Computed values

| Compound | Space group | System | Theory | Lowest q = 0 optical phonon frequency ν_opt (minus sign if imaginary) [1/cm] | Average ε∞ | n∞ (orientational average) |
|---|---|---|---|---|---|---|
| potassium scandium bismuth oxide KSc2BiO6 | R3, no. 146 | P = 8 GPa | PBEsol | 135.7 | 5.227 | 2.286 |